Calculated properties

Formula, System, Functional, Remark, Gallium-69 hyperfine parameter along the principal axis of weakest coupling [MHz], Middle principal value of A(⁶⁹Ga) by magnitude [MHz], Largest-magnitude principal value of the ⁶⁹Ga hyperfine tensor [MHz]
wurtzite GaN, "Sc(Ga)-N(i) complex, charge +2, spin 1/2, about Cs symmetry, nucleus: Ga with 4 N at 1.89 to 2.04 Å, 2.04 Å from the atom with the most spin, mean of 2 alike", DFT-HSE06, the isotropic part lacks core polarization, 4.85, 5.76, 68.4